[r²SCAN] CaAuGaAl [C2/m]: width of hyperbolic range = 0.00 eV, mean interband ε2 from 800 to 2500 nm = 25
[r2SCAN+rVV10] Rb3Sn2I5Br2 [I4/mmm]: nearest neighbours (Sn–Br) = 2.82 Å, nearest neighbours (Sn–I) = 3.08 Å, nearest neighbours (Rb–Br) = 3.32 Å, nearest neighbours (Rb–I) = 3.82 Å
[HSE] CaSc2S4 [Fd-3m]: calculated band gap = 3.06 eV
[r²SCAN] beta-USi2: electrons per atom (filled shells, U 6d) = 2.9, band centre from the Fermi level (filled shells, U 6d) = -3.35 eV, electrons per atom (filled shells, U 5f) = 3.0, band centre from the Fermi level (filled shells, U 5f) = -0.69 eV, electrons per atom (filled shells, Si 3p) = 2.6, band centre from the Fermi level (filled shells, Si 3p) = -4.14 eV
[r²SCAN] Yb4Rh7Sb6 [Im-3m]: band centre from the Fermi level (filled shells, Sb 5s) = -10.32 eV, electrons per atom (filled shells, Sb 5p) = 3.3, band centre from the Fermi level (filled shells, Sb 5p) = -3.91 eV
[r2SCAN+rVV10] RbK2AgO [P4/mmm]: distance to the next valence band = 0.05 eV
[r2SCAN+U] alpha-NaMnO2 [C2/m]: quadrupole coupling size (Mn) = 21.9 MHz, highest NQR line (Mn) = 6.15 MHz, field gradient Vzz (O) = -2.79 ×10²¹ V/m², field gradient's asymmetry (O) = 0.71, quadrupole coupling size (O) = 1.73 MHz, highest NQR line (O) = 0.480 MHz
[r2SCAN+rVV10 shifted to the HSE06 gap] LuO(NO3) [Aem2]: onset of direct absorption at 1 per μm = 4.91 eV, calculated onset above band gap = 0.43 eV, onset of direct absorption at 10 per μm = 5.57 eV, direct absorption at 589 nm = 0.00 per μm, efficiency of an ideal solar cell 0.5 μm thick by direct absorption = 0.0 %
[HSE] Sr4MnRe2O12 [R-3m]: calculated band gap = 1.54 eV
[r2SCAN+U] VP2O7 [P-1]: shear modulus = 40.7 GPa, Young's modulus = 93.5 GPa, Poisson ratio = 0.15, density = 2.97 g/cm³, hydrostatic bulk modulus = 40.7 GPa, universal anisotropy index = 1.5
[r2SCAN + SOC] Ti2Pt2GaSb [I-42d]: valence spin splitting = 0.00 meV, conduction spin splitting = 0.00 meV
[r²SCAN] Sc6NbTe2 [P-62m]: elastic constant (C11) = 113 GPa, elastic constant (C12) = 52.4 GPa, elastic constant (C13) = 43.1 GPa, elastic constant (C33) = 83.5 GPa, elastic constant (C44) = 51.6 GPa
[r2SCAN+rVV10] LaSbTe [Pnma], 121Sb Mössbauer spectroscopy: isomer shift against InSb (Sb) = -1.16 mm/s, quadrupole coupling (Sb) = 18.03 mm/s, field gradient Vzz (Sb) = -41.1 ×10²¹ V/m², field gradient's asymmetry (Sb) = 0.25
[r2SCAN + SOC] RbKPtC2 [P3m1]: valence spin splitting = 0.00 meV, conduction spin splitting = 1 meV
[r²SCAN] L10 MnGa: shear modulus = 68.7 GPa, Young's modulus = 168 GPa, Poisson ratio = 0.22, density = 7.33 g/cm³, hydrostatic bulk modulus = 100 GPa, universal anisotropy index = 0.21
[r2SCAN+rVV10] Pb2IBrF2 [P4mm]: mean electron mass = 0.39 m_e